| crystal | case | theory | remark | net Ru growth per cycle (200 °C) [atoms/nm²] |
|---|---|---|---|---|
| thermal ALD of Ru on Ru(0001) from Ru(EtCp)(dmpd), then chd | doses: 10 Pa for 2 s then 100 Pa for 10 s, with 5 s purges, chd: 1,3-cyclohexadiene, dmpd: 2,4-dimethylpentadienyl | a mean-field microkinetic model on optB88-vdW//rev-vdW-DF2 (worse than guessing on published processes) | this model missed its lab check; the model has no sink for the precursor's carbon, so any that stays limits growth; no growth of Ru, with solid C favoured; that may be false, as this functional puts deposition too far uphill; not yet steady | 0.0063 |